Calculated properties

hexagonal NbWSe₄ (space group No. 187)
functional: vdW-DF
volume: 23.8 Å³/atom

orthorhombic ordered Hf₀.₇₅Ti₀.₂₅O₂ (space group No. 38)
functional: GGA-PBE
formation energy: -3.34 eV/atom

monoclinic HfV₂TiO₈ (space group No. 6), pressure: 8 GPa
functional: r2SCAN meta-GGA
magnetic moment: 0.17 μB/atom

trigonal ordered Cd₀.₅Hg₀.₅Te (space group No. 156)
functional: Stillinger-Weber (force field)
volume: 33.8 Å³/atom